Computed values

| Crystal | Case | Method | Remark | Result |
|---|---|---|---|---|
| gas-phase reaction SbH3 + HF → SbH2F + H2 | - | PBE0-D3(BJ) | not checked against measurements; the barrier from the reactants' complex may be much higher | enthalpy of activation at 298 K (one step, relative to separated reactants) 137.9 kJ mol⁻¹; entropic term ΔS‡ of the one-step barrier at 298 K and 1 bar, measured from separated reactants -116 J/(mol K) |
| a-InGaZnO (In:Ga:Zn = 4:2:3) | O atom (bonded to 1 Ga and 3 Zn; 3.26 Å from the defect) at an O vacancy (charge 0; the missing O was bonded to 1 In, 1 Ga and 2 Zn; nearest metals Ga at 1.7 Å, Zn at 1.9 Å, Zn at 2.0 Å, In at 2.9 Å and Ga at 3.2 Å) | DFT-r2SCAN | not checked against measurements; a learned potential made the glass; with the core hole its sign may differ | initial-state O 1s binding energy relative to the average for oxygen in the defect-free film 0.28 eV; defect-induced initial-state shift in the O 1s binding energy of the same atom -0.19 eV |
| splitting of chemisorbed Al(CH3)2Br into adsorbed Al(CH3)2 and a bromine adatom on Al-terminated Al3Ta(110) | - | rev-vdW-DF2 | - | breaking Al-Br bond distance at the TS 3.43 Å; absolute value of the transition-state imaginary frequency, frozen slab 22 cm⁻¹; net atomic Bader charges summed over the adsorbate in the transition state -1.07 e; ZPVE correction to the forward barrier height 0.00 eV |
| CH3C* → CH3* + C* on Si-terminated PtSi(011) (b < a < c setting) | - | harmonic transition-state theory on RPBE//rev-vdW-DF2 | the surface itself rearranges | log10(kf/s⁻¹) at 200 °C -13.6; log10(kf/s⁻¹) at 300 °C -8.8; log10(kf/s⁻¹) at 400 °C -5.4 |
| gas-phase reaction Al(CH3CH(CH3)O)(C2H5)2 → AlH(CH3CH(CH3)O)(C2H5) + C2H4 | - | r2SCAN-D4//PBE0-D3(BJ) | the same calculation in ωB97M-V missed its lab check on main-group barriers | Eyring activation enthalpy at 298 K (single step) 131.6 kJ mol⁻¹ |
| Ta in place of one Si atom in the top plane of the Si-terminated tetragonal WSi2(112) surface | - | rev-vdW-DF2 | - | h_Ta above the clean-surface top atomic plane 0.09 Å; off-centre displacement of the tantalum atom 0.10 Å; d_min(Ta–Si) 2.63 Å; d_min(Ta–W) 2.64 Å; Bader effective charge of Ta 0.76 e; maximum host-atom displacement Δr_max 0.14 Å |
| gas-phase reaction Al(CH3CH(CH2)CH3)2(iPr-amd) → Al(CH3CH(CH2)CH3)2 + iPr-amd | iPr-amd: N,N'-diisopropylacetamidinate | optB88-vdW//PBE0-D3(BJ) | not checked against measurements | enthalpy change for the reaction at 298 K 488.5 kJ mol⁻¹ |
| β-Ga2O3 | V_Ga, on the Ga site with 4 O neighbours at a mean 1.84 Å, net spin 1 μB at charge 0 and 2 μB at charge -1, in a metastable form at charge 0 | DFT-HSE06 | one charge is never the lowest (negative U); may be a broken-symmetry spin state; the carrier changes its orbital on the way; the host also self-traps holes; from an extrapolated curve; such barriers missed their lab check, and real ones can be far lower | classical hole capture barrier at charge -1 from the configuration coordinate diagram 0.00 eV |